| compound | case | method | remark | segregation energy from the same sort of site in bulk RuAl (negative if bound) at the most stable site [eV] |
|---|---|---|---|---|
| Σ5 (310)[001] symmetric tilt GB in CsCl-type RuAl with S on Ru sites | solute concentration per unit boundary area: 1.18 nm⁻² | DFT-r2SCAN | not checked against measurements | -2.53 |